Calculated properties

Within r²SCAN, Li12RaHg [Fm-3c] is found to have a density of 2.45 g/cm³ and a cohesive energy of 1.56 eV/atom. SrCaICl3 [P2_1, monoclinic] was studied in r²SCAN+rVV10 (remark: without LO-TO splitting), where its top optical phonon equals 240 cm-1. Within anisotropic Eliashberg theory in PBEsol, SrPtGe [P2_13, cubic] is found to have a superconducting temperature by anisotropic Eliashberg theory of 0.0 K. Within r²SCAN, Zn(SeCN)2 [Fdd2, orthorhombic] is found to have a volume of 29.5 Å³/atom. Within r²SCAN, TiMnAs [Pnma, orthorhombic] is found to have a density of 6.74 g/cm³, an energy above competing phases of -54 meV/atom, a cohesive energy of 4.35 eV/atom and a states at Fermi level of 0.26 per eV per atom. W2O5Cl2 [C2/m, monoclinic] was studied in r²SCAN+D4, where its calculated Kane energy of the transition across the least direct gap equals 1.60 eV. Within HSE, MnAlSi [Fdd2, orthorhombic] is found to have a calculated least direct gap of 0.96 eV. Within r²SCAN, from the Fermi surface, Zr3Tl [Pm-3m, cubic] is found to have a mean plasma frequency of 4.17 eV. Ba3ReN4F [I4/mcm] was studied in r²SCAN, where its calculated Kane energy of the transition across the least direct gap equals 0.00 eV. Within r²SCAN+rVV10, CsTl3I4 [Cmmm, orthorhombic] is found to have a net moment of 0.00 μB/atom. Within r²SCAN+rVV10, Ba2HfTe2Se2 [Pbam, orthorhombic] is found to have a net moment of 0.00 μB/atom. Li2AgSb [F-43m, cubic] was studied in r²SCAN, where its greatest mass of either carrier in any direction equals 0.21 mₑ.